{"formula": "ScAlB4", "sg": "P6/mmm", "xc": "phonons alone in r2SCAN, at 300 K", "electron mean free path λ at 300 K (r2SCAN) [nm]": 16.5}
{"formula": "YPt2B", "sg": "P6222", "xc": "phonons alone in r2SCAN, at 300 K", "electron mean free path λ at 300 K (r2SCAN) [nm]": 11.8}
{"formula": "ZrSi2-type hafnium disilicide", "xc": "phonons alone in r2SCAN, at 300 K", "electron mean free path λ at 300 K (r2SCAN) [nm]": 14.2}
{"formula": "Sc2RuPt", "sg": "Fm-3m", "xc": "phonons alone in r2SCAN, at 300 K", "electron mean free path λ at 300 K (r2SCAN) [nm]": 62.9}
{"formula": "ThZrBi", "sg": "I4/mmm", "xc": "phonons alone in r2SCAN, at 300 K", "electron mean free path λ at 300 K (r2SCAN) [nm]": 6.1}
{"formula": "KNaAu", "sg": "Fmmm", "xc": "phonons alone in r2SCAN, at 300 K", "electron mean free path λ at 300 K (r2SCAN) [nm]": 17.5}
{"formula": "NbGaGe", "sg": "Cmcm", "xc": "phonons alone in r2SCAN, at 300 K", "electron mean free path λ at 300 K (r2SCAN) [nm]": 12.5}
{"formula": "TiMoS2", "sg": "P-6m2", "xc": "phonons alone in r2SCAN, at 300 K", "electron mean free path λ at 300 K (r2SCAN) [nm]": 2.9}
{"formula": "LaRu2SiP", "sg": "I4mm", "xc": "phonons alone in r2SCAN, at 300 K", "electron mean free path λ at 300 K (r2SCAN) [nm]": 6.8}
{"formula": "Ca2Cu", "sg": "I4/mmm", "xc": "phonons alone in r2SCAN, at 300 K", "electron mean free path λ at 300 K (r2SCAN) [nm]": 10.2}
{"formula": "ThBeSi", "sg": "P-6m2", "xc": "phonons alone in r2SCAN, at 300 K", "electron mean free path λ at 300 K (r2SCAN) [nm]": 28.6}
{"formula": "ZrBe5", "sg": "P6/mmm", "xc": "phonons alone in r2SCAN, at 300 K", "electron mean free path λ at 300 K (r2SCAN) [nm]": 9.5}
{"formula": "Pd4Cu3In", "sg": "P4/mmm", "xc": "phonons alone in r2SCAN, at 300 K", "electron mean free path λ at 300 K (r2SCAN) [nm]": 40.4}
{"formula": "rhombohedral Ni3Se2", "sg": "R32", "xc": "phonons alone in r2SCAN, at 300 K", "electron mean free path λ at 300 K (r2SCAN) [nm]": 11.8}
{"formula": "Zr3NbGa2", "sg": "P-3m1", "xc": "phonons alone in r2SCAN, at 300 K", "electron mean free path λ at 300 K (r2SCAN) [nm]": 3.5}
{"formula": "ScMgIn", "sg": "P-62m", "xc": "phonons alone in r2SCAN, at 300 K", "electron mean free path λ at 300 K (r2SCAN) [nm]": 19.4}
{"formula": "ordered Sr0.5Ca0.5Pd2", "sg": "F-43m", "xc": "phonons alone in r2SCAN, at 300 K", "electron mean free path λ at 300 K (r2SCAN) [nm]": 12.9}
{"formula": "Ti2GaC MAX phase", "xc": "phonons alone in r2SCAN, at 300 K", "electron mean free path λ at 300 K (r2SCAN) [nm]": 11.7}
{"formula": "ThMo2B6", "sg": "Immm", "xc": "phonons alone in r2SCAN, at 300 K", "electron mean free path λ at 300 K (r2SCAN) [nm]": 16.1}
{"formula": "CaCu2Si", "sg": "P63/mmc", "xc": "phonons alone in r2SCAN, at 300 K", "electron mean free path λ at 300 K (r2SCAN) [nm]": 11.8}
{"formula": "Ac3InN", "sg": "Pm-3m", "xc": "phonons alone in r2SCAN, at 300 K", "electron mean free path λ at 300 K (r2SCAN) [nm]": 7.5}
{"formula": "La2IrI", "sg": "R-3m", "xc": "phonons alone in r2SCAN, at 300 K", "electron mean free path λ at 300 K (r2SCAN) [nm]": 7.0}
{"formula": "Zr2AsN", "sg": "P63/mmc", "xc": "phonons alone in r2SCAN, at 300 K", "electron mean free path λ at 300 K (r2SCAN) [nm]": 15.1}
{"formula": "ScNbC2", "sg": "R-3m", "xc": "phonons alone in r2SCAN, at 300 K", "electron mean free path λ at 300 K (r2SCAN) [nm]": 12.0}